First-principles data

CH3N(ads) on TaSi2(10-12) with Si termination was studied in RPBE//rev-vdW-DF2 (remark: the same calculation in rev-vdW-DF2 missed its lab check), where its E_form (ref. CH4(g), NH3(g), H2(g)) equals 0.66 eV.